Calculated properties

At the TASK on r²SCAN geometries level, AlSb (F-43m) with Ge on 3.12% of the Al sites (5.4×10²⁰ cm⁻³) (periodic array of neutral dopants, at the undoped r2SCAN+rVV10 lattice, no spin-orbit coupling) (remark: not checked against measurements) shows a dopant-induced VB edge shift (host-core reference) of -0.013 eV, an unfolded spectral weight of the valence band maximum of 100 %, a Ge-projected weight of the valence-band edge of 0.6 %, a valence band edge spin splitting (minority minus majority) of 0.015 eV, a shift of the conduction band minimum on doping, referenced to the host atomic cores of -0.002 eV and a remaining spectral weight at the bottom of the conduction band of 90 %.

According to r2SCAN, an O atom (bonded to 2 In, 1 Ga and 1 Zn; 3.96 Å from the defect) at interstitial H (charge -1; as a hydroxyl; nearest metals Zn at 2.5 Å, In at 2.6 Å, In at 2.7 Å, In at 2.7 Å and In at 2.7 Å) in a-InGaZnO$_4$ obtained at a quenching rate of 3 K ps⁻¹ (remark: not checked against measurements; a learned potential made the glass; metals trap two of the electrons, and in HSE06 such forms are almost never as stable as charge +1; includes a lasting rearrangement of the glass; without the cell's charged background, about 0.2 eV higher per unit of positive charge; with the core hole its sign may differ) has an initial-state ΔBE(O 1s) vs. the O mean in the defect-free film of -0.09 eV and an O 1s binding energy shift in the initial-state approximation, relative to the same atom without the defect of -0.15 eV.

According to PBE0-D3(BJ)//ωB97X-D3(BJ), the gas-phase dissociative electron attachment e⁻ + Zr(SiH3)(NMe2)3 → Zr(NMe2)3⁻ + SiH3 (remark: not checked against measurements) has a thermodynamic energy threshold E$_{thr}$ at 0 K of 2.75 eV.

According to r2SCAN, Cl$_{O}$ in monoclinic zirconium(IV) oxide [P2$_1$/c] (charge 0, at a 3-fold site of O, C1 symmetry, atom: the defect's Cl, with 3 Zr and 9 O as neighbours) has a largest eigenvalue of the on-site force-constant matrix (all other atoms held fixed) of 24.1 eV/Å², an on-site force constant along the intermediate principal axis (all other atoms fixed) of 9.53 eV/Å² and a lowest eigenvalue of the single-atom Hessian (all other atoms frozen) of 4.63 eV/Å².

According to r²SCAN+rVV10, a 3-atom Nb cluster on Si(111), with one CH3 on each top Si atom (unreacted with the surface) (remark: this method missed its lab check; rests on an intact structure that is metastable against reacting with the surface) has a ΔE(upright or heaped − flat-lying) of 0.21 eV.

According to binary-encounter-Bethe (BEB) theory on G0W0 levels//ωB97X-D3(BJ), gaseous FeF(CO)4 (name: tetracarbonylfluoroiron) (remark: not checked against measurements) has a total electron-impact ionization cross section Q$_{ion}$(70 eV) of 16.1 Å², a total electron-impact ionization cross section Q$_{ion}$(100 eV) of 16.9 Å², a total electron-impact ionization cross section Q$_{ion}$(200 eV) of 15.1 Å², a total electron-impact ionization cross section Q$_{ion}$(500 eV) of 9.79 Å² and a total electron-impact ionization cross section Q$_{ion}$(1000 eV) of 6.20 Å².

According to r²SCAN + Kubo-Greenwood on PBEsol geometries, randomly placed Zr atoms on Si sites in NiSi [Pnma] (12.0 per 100 lattice sites, or 24% of the Si sites, atoms at rest, averaged over directions) (remark: the lattice partly rebuilt itself on relaxing; a cell changed shape, which a film might not allow; not fully relaxed) has an electrical resistivity in the T → 0 limit of 213 μΩ cm and a concentration-normalised residual resistivity of the defects of 18 μΩ cm per % of sites.

According to r2SCAN, an O atom (bonded to 4 Zn; 3.28 Å from the defect) at an O vacancy holding one H (charge +1; as H on metal; the missing O was bonded to 1 In and 3 Zn; nearest metals Zn at 2.0 Å, Zn at 2.2 Å, In at 2.6 Å, Zn at 2.7 Å and Zn at 3.2 Å) in amorphous In-Zn mixed oxide with a molar In-to-Zn ratio of 1:5 (remark: such values missed their lab check; a learned potential made the glass) has a nuclear quadrupole coupling constant C_Q of ¹⁷O of 3.66 MHz and a η (EFG) of 0.24.

At the HSE06 on r²SCAN geometries level, rhenium-doped R3m InGaZnO$_4$ with a dopant concentration of 1.4×10²¹ cm⁻³ (11.1% of the indium sites) (crystalline, Ga and Zn in distinct layers, ordered neutral dopants, lattice constants fixed at pristine r2SCAN values, SOC neglected) (remark: not checked against measurements) shows a centroid of the minority-spin Re d resonance in the conduction band, measured from the valence band maximum of 4.77 eV, a bottom of the minority-spin Re d level in the conduction band above the valence band edge of 4.67 eV, a minority-spin Re d CB-resonance top, E − E$_{VBM}$ of 4.83 eV, an occupancy of the minority-spin Re d level in the conduction band of 0.0 % and a percentage of the minority-spin Re d level in the conduction band residing on the Re atom of 73 %.

At the r²SCAN+rVV10 level, the reaction Si-C + CH3OH → Si-OCH3 + H-C of one molecule with one Si-C bond in hybrid organosilica glass (SiCOH) with CH$_2$ substituted for one in four bridging oxygens (simulation cell Si$_{32}$C$_{16}$O$_{48}$H$_{32}$) (one representative site, d(Si–C) = 1.85 Å, attacked Si bound to 2 O + 2 C, leaving C to 2 H + 2 Si, ∠Si–C–X = 109°, 109°, 110°) (remark: not checked against measurements; the glass is a bond-switching model) shows an energy of the pre-reaction complex relative to the gas-phase molecule and the bare glass of -0.20 eV.

According to r²SCAN ΔSCF on r²SCAN+rVV10 geometries, a surface Rh atom (bonded to 9 Rh, and to 2 C of the adsorbate; level with the adsorbate-free surface's top heavy atom; one of 3 alike) beside the adsorbed product of the step C5H5* → C5H4* + H* (earlier: Cp is adsorbed alone) on clean Rh(111) (areal coverage of 1.01 per square nanometer) (remark: its lab check passed, but had no case like this; the product may have lower forms) has a Rh 3d5/2 binding energy (referenced to the Fermi level, calibrated to one measured line) of 307.20 eV, a XPS chemical shift of Rh 3d5/2 from the substrate component of -0.02 eV, a Rh 3d5/2 core-level shift excluding final-state screening, relative to the same line of the substrate of -0.25 eV and a core-hole screening contribution to the Rh 3d5/2 BE shift relative to the substrate signal of 0.23 eV.

According to PBEsol ΔSCF on r²SCAN+rVV10 geometries, a surface Ga atom (bonded to 3 As, and to C of the adsorbate; 0.7 Å below the adsorbate-free surface's top heavy atom) beside intact adsorbed CO on clean In$_{0.5}$Ga$_{0.5}$As(110) surface (areal coverage of 0.69 per square nanometer) (remark: its lab check passed, but had no case like this; the alloy is an ordered stand-in) has a XPS chemical shift of Ga 2p3/2 from the substrate component of 0.24 eV.

At the DD-r²SCAN level, Pb$_{Zn}$ in zinc-blende ZnSe (total spin moment of 1 μB in the +1 charge state and 0 μB in the 0 charge state) shows a ΔQ in the one-dimensional configuration coordinate diagram (+1/0) of 2.36 amu^½ Å and a largest atomic displacement between the +1 and 0 charge states of 0.10 Å.

According to RPBE on r²SCAN geometries, Y migration by the vacancy mechanism in MoP [P-6m2] (on Mo's site, paired with a vacancy of Mo, rich limits set by the pure elements or spontaneous vacancies, ignoring other compounds) (remark: the same calculation in r2SCAN missed its lab check; a structure wasn't relaxed in its final electronic state; diffusion in real samples may be far faster) has a diffusion activation energy at the equilibrium vacancy concentration under Mo-rich conditions of 5.65 eV and a diffusion activation energy at the equilibrium vacancy concentration under P-rich conditions of 4.40 eV.

At the r²SCAN-D4//ωB97X-D3(BJ) level, the gas-phase dissociative electron attachment e⁻ + MgCl(NiPr2) → MgCl⁻ + NiPr2 (remark: not checked against measurements) shows a thermodynamic energy threshold E$_{thr}$ at 0 K of 1.43 eV.

According to ωB97M-V/SMD//B3LYP-D4, the transition state of the second step of aqueous silicon–nitrogen bond cleavage by OH⁻ in the silicon nitride model compound SiF$_3$–NHSiH$_3$ (1 further explicit water, etchant at 1 mol/L, associative path; at this point: Si-N breaks and 2 H transfers) has a Si-N Wiberg bond order (bond to the leaving group) of 0.49, an intrinsic atomic orbital (IAO) charge on the Si center of 1.98 e and an intrinsic atomic orbital (IAO) charge of the departing nitrogen of -1.03 e.

At the optB86b-vdW on r²SCAN geometries level, Rh$_{Si}$ in cubic trimolybdenum silicide (Mo$_3$Si) [Pm$\bar{3}$n] (element-rich limits at μ$_i$ = μ$_i$(pure element) or where a vacancy formation energy reaches zero, other compounds neglected) (remark: not checked against measurements) shows a solution energy of Rh under Mo-rich conditions, relative to bulk Rh of -0.03 eV and a solution energy of Rh under Si-rich conditions, relative to bulk Rh of 1.19 eV.

At the r2SCAN level, an O atom (bonded to 2 Ga and 1 Zn; 3.64 Å from the defect) at an O vacancy holding two H (charge 0; as two H on metals; the missing O was bonded to 2 Ga and 1 Zn; nearest metals Ga at 1.7 Å, Zn at 1.8 Å, Ga at 2.1 Å, Ga at 3.0 Å and Ga at 3.3 Å) in amorphous Ga-Zn mixed oxide with a molar Ga-to-Zn ratio of 2:1 (remark: not checked against measurements; a learned potential made the glass; with the core hole its sign may differ) shows an initial-state ΔBE(O 1s) vs. the O mean in the defect-free film of 0.46 eV and an O 1s binding energy shift in the initial-state approximation, relative to the same atom without the defect of 0.11 eV.

At the HSE06 level, interstitial O atom in the vicinity of the a-Al$_2$O$_3$/a-InGaZn$_4$O$_7$ interface (z = 6.4 Å into a-InGaZn$_4$O$_7$ (z = 0 at interface 2), nearest bonded atoms 3 In at q = 0 and 3 In at q = -2) (remark: one site in one model; a metastable level; the glass itself may hold the carrier; includes a wider rearrangement of the stack; not converged with the cell's size; its depth differs with its charge; this method missed its lab check; includes rebonding) shows a Franck–Condon (vertical) transition level from charge -1 to -2, above E$_v$ of a-InGaZn$_4$O$_7$ of 3.24 eV, a relaxation energy after the vertical transition from charge -1 to -2 of 1.72 eV and a ΔQ = (Σ m$_i$ ΔR_i²)^½ between charge states -1 and -2 of 9.2 amu^½ Å.

At the ωB97M-V/SMD//B3LYP-D4 level, Si(CH$_3$)(OH)$_2$–OSi(OH)$_3$ + H$_3$PO$_4$·H$_3$O⁺ (aqueous Si–O cleavage, low-k OSG cluster model) (3 extra explicit H2O, [preassociated etchant] = 1 M, associative mechanism) (remark: this method missed its lab check) shows a ΔG‡ component at 25 °C from the electronic energy in vacuum of -13.1 kJ mol⁻¹, a continuum solvation correction ΔΔG_solv to the free-energy barrier at 25 °C of 14.2 kJ mol⁻¹, a zero-point energy contribution to the Gibbs free energy of activation at 25 °C of 16.6 kJ mol⁻¹, a ΔH‡_thermal (25 °C, excl. ZPE) of -1.5 kJ mol⁻¹ and a −TΔS‡ at 25 °C of 62.4 kJ mol⁻¹.

According to PBE0-D3(BJ)/SMD//B3LYP-D4, Si-O bond cleavage of the [SiF$_3$-OAl(OH)$_3$]⁻ cluster (model of Al silicate) by HF$_2$⁻ (aq) (3 additional explicit H₂O, etchant at 1 mol L⁻¹, associative reaction path) (remark: this method missed its lab check; continuum solvation is poor at so high a charge; includes the metal's uptake of water; the metal may hold too few waters; forms with a further bridge, which can be much lower, were left out) has a ΔG of the reactant complex vs. separated reactants (25 °C) of 19.3 kJ mol⁻¹, a free energy of the Si–F bond-forming transition state TS1 relative to the isolated reactants at 25 °C of 37.6 kJ mol⁻¹, a Gibbs free energy of the first intermediate (adduct) relative to the separated reactants at 25 °C of 2.2 kJ mol⁻¹, a ΔG(separated reactants → TS2) for Si–O bond formation with transfer of H at 25 °C of 33.0 kJ mol⁻¹, a Gibbs free energy change from the separated reactants to the second intermediate, an adduct, at 25 °C of 8.8 kJ mol⁻¹ and a ΔG(separated reactants → H-transfer TS3) at 25 °C of 12.9 kJ mol⁻¹.

At the HISS level, an O dangling bond (backed by one Si) with added OH near the interface of SiO2 on the polar faces of 4H-SiC (3.3 Å into the amorphous SiO2 from interface 1, the Si face, (0001), of 4H-SiC against SiO2) (remark: one site in one model; shallow levels aren't counted; a lower structure may be missing) shows a thermodynamically stable charge state over the entire 4H-SiC band gap of 0.00 e.

At the HSEsol level, the Be$_{Si}$–Be$_{Si}$ complex in 4H-carborundum [P6$_3$mc] (energetically preferred configuration in each charge state) (remark: not checked against measurements) shows a relaxation volume (charge state -1, electron reservoir at the VBM) of -0.5 Å3, an Ω$_{rel}$ for q = -1 with E$_F$ at the conduction-band minimum of -0.8 Å3, a dΔE_f/dε for (001) in-plane biaxial strain (positive in tension), q = -1, ε$_F$ = 0 at the VBM of 91 meV/%, a lowest slope of formation energy vs. tensile strain among defect orientations, uniaxial stress along [100], charge -1, Fermi level at the valence band maximum of 20 meV/% and a maximum strain derivative of the defect formation energy over orientations, uniaxial tension along [100], charge state -1, Fermi level at the VBM of 62 meV/%.

At the r²SCAN+rVV10 level, polar orthorhombic (Pca21) ZrO2 with Be on 3.12% of the cation sites and compensating vacancies on 1.56% of the O sites (clamped to the polar phase's (111) plane at +2% biaxial strain, in its own lowest orientation, one quasi-random Zr31BeO63 cell) (remark: not checked against measurements) shows a short lattice constant of the pseudocubic cell of 5.099 Å, an intermediate pseudocubic lattice parameter of 5.119 Å and a longest pseudocubic axis of 5.314 Å.

At the PW6B95-D3(BJ)//ωB97X-D3(BJ) level, the gas-phase abstraction MoCl5 + GeH3 → MoCl4 + GeH3Cl (remark: the same calculation in ωB97M-V missed its lab check on transition metals' reaction enthalpies) shows an enthalpy of reaction at 298 K of -229.0 kJ mol⁻¹.

At the RPBE on r²SCAN geometries level, Ni migration by the vacancy mechanism in MoC [P-6m2] (on Mo's site, paired with a vacancy of Mo, rich limits set by the pure elements or spontaneous vacancies, ignoring other compounds) (remark: the same calculation in r2SCAN missed its lab check; diffusion in real samples may be far faster) shows a diffusion activation energy at the equilibrium vacancy concentration under Mo-rich conditions of 7.88 eV and a diffusion activation energy at the equilibrium vacancy concentration under C-rich conditions of 7.51 eV.

According to r²SCAN-D4//ωB97X-D3(BJ), the gas-phase dissociative electron attachment e⁻ + MgCp(OtBu) → Mg(OtBu)⁻ + Cp (remark: not checked against measurements) has a thermodynamic energy threshold E$_{thr}$ at 0 K of 2.22 eV.

According to DD-r²SCAN, interstitial H next to interstitial O in monoclinic HfO2 [P21/c] (net spin 1 μB at charge +2 and 0 μB at charge +1, in a metastable form at charge +1) (remark: the pair isn't bound at some charges; one vibration describes it poorly; one charge is only metastable; from an extrapolated curve; such values missed their lab check) has a S$_{HR}$ in charge state +2, from the geometry of charge state +1 of 50.

At the r²SCAN+rVV10 level, the reaction Si-O-H* + SiCl4 → Si-O-SiCl3* + HCl (next cycle's ligand exchange; following O-H* + SiCl4 → O-SiCl3* + HCl and then O-SiCl3* + H2O → O-SiCl2(OH)* + HCl and then O-SiCl2(OH)* + H2O → O-SiCl(OH)2* + HCl and then O-SiCl(OH)2* + H2O → O-Si(OH)3* + HCl; the grafted Si is bonded to one O of the surface) on α-cristobalite SiO$_2$(101) surface with 4.9 single silanol groups/nm² (1.63 nm² supercell) (remark: not checked against measurements) shows a reactant adsorption energy (negative if bound) of -0.46 eV, an E$_{rxn}$ (non-interacting reactants to non-interacting products) of -0.17 eV, a net energy change from isolated reactants to isolated products at the most favorable site examined of -0.60 eV, a reaction energy ΔE$_r$ before product desorption, referenced to the separated reactants of -0.58 eV and a desorption energy E$_{des}$ of the gaseous product of 0.41 eV.

According to r2SCAN, a Zn atom (neighbours O at 1.92, 1.96 and 1.99 Å; H at 1.77 Å; nearest metal Zn at 2.80 Å; 1.77 Å from the defect) at an O vacancy holding one H (charge +1; as H on metal; the missing O was bonded to 1 In and 2 Zn; nearest metals Zn at 1.8 Å, Zn at 1.9 Å, In at 2.0 Å, In at 3.2 Å and In at 3.7 Å) in amorphous In-Zn mixed oxide with a molar In-to-Zn ratio of 5:1 (remark: such values missed their lab check; a learned potential made the glass) has a C_Q(⁶⁷Zn) of -20.0 MHz and a η (EFG) of 0.75.

At the BEEF-vdW on rescaled rev-vdW-DF2 geometries level, an F-atom adlayer on IrAl(110) (Al/Ir-terminated) (5.9 fluorine atoms per square nanometer) (remark: the same calculation in rev-vdW-DF2 missed its lab check on pure metals) shows a reaction energy per F atom for HF(g) → F* + ½ H$_2$(g), negative if exothermic of -0.83 eV.

At the r²SCAN+rVV10 level, one He atom in amorphous SiO_x network with stoichiometry x = 1.75 (represented by Si$_{40}$O$_{70}$) (energetically preferred site in one glass model, centered 3.09 Å from the nearest atom of the unperturbed network, closest approach He–O at 3.10 Å) (remark: not checked against measurements; the glass is a bond-switching model) shows an incorporation energy E$_{inc}$ (free-gas reference, negative means bound) of -0.04 eV and a zero-point energy (ZPE) contribution to the energy of solution of 0.01 eV.